1. Ag2ZnSiTe4 [I-42m]: HSE06 hybrid DFT frequency of the highest optical mode at Γ in the computed cell 356.8 cm⁻¹
2. Ba3Sr3As2PBr3 [Cm]: r2SCAN meta-GGA frequency of the highest optical mode at Γ in the computed cell 218.9 cm⁻¹, alloy formation enthalpy from the R3m parent compounds BaSrPBr and BaSrAsBr 0.523 meV/atom
3. CoIrSb2Te2 [P2_1]: r2SCAN meta-GGA frequency of the highest optical mode at Γ in the computed cell 244.0 cm⁻¹, alloy formation enthalpy from the P213 parent compounds IrSbTe and CoSbTe 7.969 meV/atom
4. Cs2Li2MgZnS4 [C222]: HSE06 hybrid DFT frequency of the highest optical mode at Γ in the computed cell 447.4 cm⁻¹, alloy formation enthalpy from the I-4m2 parent compounds CsLiMgS2 and CsLiZnS2 2.098 meV/atom